When a PdGa2Al2Ge(11-20) slab in R3m (6.4 Å film) is calculated with PET-OMat-S (machine-learned potential), the E_surf is 0.69 J/m2.
We ran PBE0 on Sc2InY3Al6N12 in P31m and found that its computed energy band gap is 3.84 eV.
We ran PBE on a Pb5SeTe4(11-20) slab in R-3m (6.8 Å film) (remark: doubtful) and found that its work function Φ is 4.24 eV.
We ran MACE-MPA-0 (machine-learned potential) on Ag substituting for Pd in PdSe2 in Pa-3 (1 in 8) and found that its substitution energy is 0.55 eV.
When Pb on the Al site (site 2 of 5) in YAl5N6 in P3m1 (1 in 15) is calculated with HSE06 (remark: doubtful), the computed largest E_g near the Fermi energy is 1.041 eV.
When Cd on the In site in Ba3In2O5F2 in I4/mmm (1 in 4) is calculated with r²SCAN (remark: doubtful: it includes the strain energy of another functional's geometry), the substitution energy is 2.88 eV.
We ran PET-OMat-S (machine-learned potential) on HfTi in C2/m and found that its enthalpy of mixing ΔH_mix with respect to pure P63/mmc hafnium and P63/mmc titanium is 37.03 meV/atom.
We ran MACE-MPA-0+D3(BJ) (machine-learned potential) on a sheet of Sb4Se3Te3 in Pm (2 layers) and found that its energy of cleavage is 0.48 J/m2.